{"compound": "AlN", "space_group": "P63mc", "system": "wurtzite structure, under a constant hydrostatic tension of 2 GPa, in shear on (0001) along [1-100], other stresses relaxed, stress and strain counted from the hydrostatic state", "method": "RPBE", "true shear stress (at 35% shear strain) [GPa]": 17.8}